First-principles data

When Al5 Si1 (space group P-62m) is calculated with DFT-HSE06, the volume is 16.0 Å³/atom.
When Cl2 Hg1 Mn1 (space group C2/m) (+0.8% biaxial strain in the (010) plane) is calculated with DFT-HSE06 (remark: doubtful: it relaxed to a cell whose proportions differ from the given one's by over 8%), the volume is 31.9 Å³/atom.
We ran DFT-r2SCAN on In7 Pb1 Sn1 (space group P312) and found that its volume is 27.0 Å³/atom.
When IrPdZnGa (space group F-43m) is calculated with DFT-HSE06 (remark: doubtful: it includes the strain energy of another functional's geometry), the energy of formation is -0.60 eV/atom.
We ran DFT-PBEsol on Ba2 O5 W1 (space group Pnma) (+3.6% uniaxial strain along [100]) and found that its mean electronic relative permittivity is 4.559 and its long-wavelength refractive index (mean over directions) is 2.135.
When Ta2CoRh3 (space group P-1) is calculated with DFT-r2SCAN, the density of states within about 0.4 eV of the Fermi level is 0.622 states/eV per atom, the highest zone-centre vibration of the computed cell is 237.1 cm⁻¹ and the energy of mixing from TaRh2 and TaCo2 in the C2/m structure is 37.92 meV/atom.
When Au2 Mg1 Sr1 Zn2 (space group P-3m1) is calculated with DFT-HSE06, the calculated band gap is 0.00 eV.
When Mo2 V3 (space group I4/mmm) is calculated with DFT-PBEsol, the bulk modulus is 231 GPa.